Calculated properties

At the rev-vdW-DF2//r2SCAN+rVV10 level, the reaction Zn(CH3)2(g) → ZnCH3* + CH3* (dissociative adsorption; ZnCH3 goes to the P atom and CH3 to the In atom) at two top atoms that face each other across a trough (bare In and bare P) on InP(110) surface without adsorbates (1.47 nm² simulation cell) (remark: not checked against measurements) shows an E_ads of the unreacted molecule (negative = bound) of -0.63 eV and a reaction energy relative to the separated reactants of -0.66 eV. According to r2SCAN+rVV10, the reaction O-SiMe2(NMe2)* + H2O → O-SiMe2(OH)* + HNMe2 (co-reactant's ligand exchange; following O-H* + SiMe2(NMe2)2 → O-SiMe2(NMe2)* + HNMe2; the grafted Si is bonded to one O of the surface) on amorphous InGaZnO4 with a surface OH density of 6.9 nm⁻² (computational cell spanning 1.16 nm^2) (remark: not checked against measurements; one patch of a glass that a learned potential made) has a binding energy of the reactant to the surface (negative if bound) of -0.75 eV, an energy of reaction ΔEr (reactants and products both separated) of -0.41 eV and a ΔE_rxn (separated reactants → separated products, best site found) of -0.49 eV. At the HSE06-D3(BJ)//r2SCAN+rVV10 with a ωB97M-V cluster correction level, the reaction O-SnBr3* + NH3 → O-SnBr2(NH2)* + HBr (co-reactant's ligand exchange; following O-H* + SnBr4 → O-SnBr3* + HBr; the grafted Sn is bonded to one O of the surface) on hydroxylated α-cristobalite SiO2(101) (single silanols, 4.9 OH/nm²) (computational cell spanning 1.63 nm^2) (remark: not checked against measurements) shows a binding energy of the reactant to the surface (negative if bound) of -1.21 eV, an energy of reaction ΔEr (reactants and products both separated) of 0.74 eV, a reaction energy from isolated reactants to adsorbed products (before desorption) of 0.36 eV and an energy required to desorb the gaseous product of 0.38 eV. At the ωB97M-V//r2SCAN+rVV10 level, the ligand transfer F* + SOCl2 → Cl* + SOFCl, which hands Cl to a top Ga atom (originally bonded to 5 F) on GaF3(01-12), fivefold site (in-plane supercell area: 2.01 nm2) (remark: not checked against measurements) shows an adsorption energy E_ads prior to reaction, with negative values for exothermic adsorption of -1.49 eV and a reaction energy from the separated reactants to the adsorbed products, before desorption of -0.91 eV. At the HSE06-D3(BJ)//r2SCAN+rVV10 level, the reaction C2H2(g) → C2H2* (addition to dangling bonds; one C atom bonds to each site) at two top atoms that face each other across a trough (bare Ge and bare Ge) on Ge(110) surface with its remaining dangling bonds terminated by H (1.36 nm² simulation cell) (remark: not checked against measurements) shows an E_ads of the unreacted molecule (negative = bound) of -0.59 eV and a reaction energy relative to the separated reactants of -2.86 eV. At the RPBE//r2SCAN+rVV10 level, the reaction SiH2Cl2(g) + H* → SiH2Cl* + HCl(g) (exchange with a surface group; the molecule's Cl atom bonds to the surface group's H atom, and the rest of the molecule stays on the surface) at a surface Ga atom on H-covered GaN(0001) (H on three top atoms in four, 1.05 nm² cell) (remark: not checked against measurements) shows an E_ads of the unreacted molecule (negative = bound) of 0.11 eV, an E_rxn (separated products vs. separated reactants) of 1.00 eV, a reaction energy from separated reactants to adsorbed products, before desorption of 0.82 eV and a ΔE_des of the gaseous product of 0.18 eV. At the HSE06-D3(BJ)//r2SCAN+rVV10 level, the etch step (*N)(*O)2Si(NH2) + HCl(g) → (*N)(*O)2SiCl + NH3(g) (HCl replacing NH2) on NH2/OH/NH-terminated a-Si2N2O (1.7, 3.4 and 3.4 groups/nm², respectively) (site: Si, initial bonds: O 1.63 Å, O 1.64 Å, N 1.71 Å, N 1.72 Å, bond broken: 1.71 Å, cell area: 1.18 nm²) (remark: not checked against measurements; a proton is already shared or passed in the adsorbed state; one patch of a glass that a learned potential made; one site of one small amorphous model; the surface is metastable, as it has a lower form) shows an adsorption energy ΔE_ads of the unreacted species (more negative = more strongly bound) of -0.82 eV. According to HSE06-D3(BJ)//r2SCAN+rVV10, the etch step (*Si)(*SiF)SiF2 + H2O(g) → (*Si)SiF2(OH) + *SiHF (H2O breaking the Si-Si chain bond; once the site has reacted with 1 F2) on F-Si(110) surface with each top Si atom singly terminated (lateral cell size: 1.25 nm²) (remark: not checked against measurements) has an adsorption energy ΔE_ads of the unreacted species (more negative = more strongly bound) of -0.42 eV, a reaction energy from separated reactants to product of -0.70 eV and a reaction energy ΔE at the best site identified (product minus isolated reactants) of -0.79 eV. According to RPBE//r2SCAN+rVV10, the reaction N-H* + HfCl4 → N-HfCl3* + HCl (first ligand exchange) on β-Si3N4(0001) surface with 6.0 NH2/nm² and 6.0 NH/nm² (1.50 nm² simulation cell) (remark: not checked against measurements) has an E_ads of the unreacted molecule (negative = bound) of -0.07 eV. At the r2SCAN+rVV10 level, the etch step (*Ge)(*Si)SiF2 + F2(g) → (*Ge)SiF3 + *SiF (F2 breaking the Si-Si back bond; once the site has reacted with 1 F2) on F/Si0.5Ge0.5(100)-(2×1) at a coverage of one F on each dimer atom (Si with initial-state bonds to F at 1.59 and 1.59 Å, to Si at 2.34 Å and to Ge at 2.38 Å, 2.34 Å bond cleaving, in a 1.22 nm² cell) (remark: not checked against measurements; one random arrangement of the alloy) shows an adsorption energy ΔE_ads of the unreacted species (more negative = more strongly bound) of -0.19 eV, a reaction energy from separated reactants to product of -7.66 eV and a reaction energy ΔE at the best site identified (product minus isolated reactants) of -7.88 eV. At the rev-vdW-DF2//r2SCAN+rVV10 level, the ligand transfer F* + SiCl(CH3)3 → Cl* + SiF(CH3)3, which hands Cl to a top Mg atom (originally bonded to 5 F) on (110) surface of MgF2 (in-plane supercell area: 1.58 nm2) (remark: not checked against measurements) shows an adsorption energy E_ads prior to reaction, with negative values for exothermic adsorption of -0.86 eV and a reaction energy from the separated reactants to the adsorbed products, before desorption of -0.45 eV. At the ωB97M-V//r2SCAN+rVV10 level, the reaction TiCl4 → TiCl3* + Cl* (dissociative adsorption) on pristine MgO(100) surface (1.41 nm² simulation cell) (remark: not checked against measurements) shows an E_ads of the unreacted molecule (negative = bound) of -2.41 eV and a ΔE_rxn from the separated reactants to the product, at the most favourable site found of -0.54 eV. According to RPBE//r2SCAN+rVV10, the ligand transfer F* + Zn(CH3)2 → CH3* + ZnF(CH3), which hands CH3 to a top La atom (originally bonded to 9 F) on (0001) surface of LaF3 (in-plane supercell area: 1.33 nm2) (remark: not checked against measurements) has an adsorption energy E_ads prior to reaction, with negative values for exothermic adsorption of 0.45 eV and a reaction energy from the separated reactants to the adsorbed products, before desorption of 1.75 eV. At the rev-vdW-DF2//r2SCAN+rVV10 level, the etch step CCl4(g) → CCl3 (on 2 Rh) + Cl (on 3 Rh), where the CCl3 is held only through its Cl, with no bond from its C to the surface (CCl4 breaking its C-Cl bond) on clean Rh(111) (in-plane supercell area: 0.99 nm2) (remark: not checked against measurements; its electronic state is in doubt; r2SCAN+rVV10's magnetism here may be an artefact) shows an adsorption energy E_ads prior to reaction, with negative values for exothermic adsorption of -0.95 eV. According to rev-vdW-DF2//r2SCAN+rVV10, the ligand transfer F* + AlCl(CH3)2 → Cl* + AlF(CH3)2, which hands Cl to a top In atom (originally bonded to 6 F; already with 1 Cl in place of as many F) on (01-12) surface of InF3 (in-plane supercell area: 1.17 nm2) (remark: not checked against measurements) has an adsorption energy E_ads prior to reaction, with negative values for exothermic adsorption of -1.94 eV. According to rev-vdW-DF2//r2SCAN+rVV10, the ligand transfer F* + CCl4 → Cl* + CFCl3, which hands Cl to a top Hf atom (originally bonded to 6 F) on HfF4(100) (1.52 nm² cell) (remark: not checked against measurements) has an adsorption energy E_ads prior to reaction, with negative values for exothermic adsorption of -0.31 eV, a reaction energy at infinite separation of both reactants and products of 0.08 eV, a reaction energy from the separated reactants to the adsorbed products, before desorption of 0.14 eV and an energy change on desorption of the gaseous product of -0.05 eV. At the RPBE//r2SCAN+rVV10 level, the reaction PH2C(CH3)3(g) → PHC(CH3)3* + H* (dissociative adsorption; PHC(CH3)3 goes to the In atom and H to the As atom) at a threefold atom at the trench's edge and the dimer atom that it bears (bare In and bare As) on clean InAs(001)(2×4)-β2 (2.96 nm² simulation cell) (remark: not checked against measurements) shows an E_ads of the unreacted molecule (negative = bound) of -0.19 eV and a reaction energy relative to the separated reactants of 0.36 eV. According to r2SCAN+rVV10, the ligand transfer O* + Htfac → O-H* + tfac* (tfac = trifluoroacetylacetonate), which hands tfac to a top Ti atom (originally bonded to 5 O) on bare rutile TiO2(110) (1.15 nm² cell) (remark: not checked against measurements; sensitive to the slab's thickness) has an adsorption energy E_ads prior to reaction, with negative values for exothermic adsorption of -1.50 eV and a reaction energy from the separated reactants to the product of -2.20 eV. According to rev-vdW-DF2//r2SCAN+rVV10, the reaction NH2(g) + H* → NH3(g) (abstraction by a radical) at a surface N atom on AlN (000-1) surface, H-covered (3/4 of top-layer atoms capped by H, 1.00 nm² supercell) (remark: not checked against measurements) has a binding energy of the reactant to the surface (negative if bound) of -0.69 eV, an energy of reaction ΔEr (reactants and products both separated) of -0.24 eV, a reaction energy from isolated reactants to adsorbed products (before desorption) of -0.66 eV and an energy required to desorb the gaseous product of 0.42 eV. According to HSE06-D3(BJ)//r2SCAN+rVV10, the ligand transfer F* + Al(CH3)3 → CH3* + AlF(CH3)2, which hands CH3 to the added Zn atom (originally bonded to 5 F) on ZnF2(110) with one added ZnF2 unit (1.65 nm² cell) (remark: not checked against measurements) has an adsorption energy E_ads prior to reaction, with negative values for exothermic adsorption of -2.10 eV. According to r2SCAN+rVV10, the reaction O-InCl2* + H2O → O-InCl(OH)* + HCl (co-reactant's ligand exchange; following O-H* + InCl3 → O-InCl2* + HCl; the grafted In is bonded to one O and one OH of the surface) on hydroxylated rutile SnO2 (110) surface with terminal and bridging OH densities of 4.7 and 4.7 nm⁻² respectively (1.29 nm² simulation cell) (remark: not checked against measurements; sensitive to the slab's thickness) has an E_ads of the unreacted molecule (negative = bound) of -1.01 eV, a reaction energy ΔE, separated reactants → separated products, at the most favorable site found of 0.50 eV and a reaction energy from separated reactants to adsorbed products, before desorption of 0.13 eV. At the RPBE//r2SCAN+rVV10 level, the reaction O-H* + AlMe3 → O-AlMe2* + CH4 (first ligand exchange) on α-Al2O3(0001) after chlorination, with 5.1 terminal Cl/nm² and 5.1 bridging OH/nm² (computational cell spanning 1.37 nm^2) (remark: not checked against measurements) shows a binding energy of the reactant to the surface (negative if bound) of 0.55 eV, an energy of reaction ΔEr (reactants and products both separated) of -0.32 eV, a reaction energy from isolated reactants to adsorbed products (before desorption) of -0.26 eV and an energy required to desorb the gaseous product of -0.05 eV. According to rev-vdW-DF2//r2SCAN+rVV10, the etch step SF4(g) → F (on 3 Mo) + SF3 (near the surface, with no covalent bond to it) (SF4 breaking its S-F bond) on single-layer MoS2 with 1 of every 16 top-layer S atoms removed (lateral cell size: 1.40 nm²) (remark: not checked against measurements) has an adsorption energy ΔE_ads of the unreacted species (more negative = more strongly bound) of -0.30 eV. According to RPBE//r2SCAN+rVV10, the ligand transfer F* + AlCl(CH3)2 → Cl* + AlF(CH3)2, which hands Cl to the added Al atom (originally bonded to 5 F; already with 2 Cl in place of as many F) on α-AlF3(01-12) with one added AlF3 unit (1.92 nm² cell) (remark: not checked against measurements) has an adsorption energy E_ads prior to reaction, with negative values for exothermic adsorption of -1.04 eV and a reaction energy at infinite separation of both reactants and products of 0.29 eV.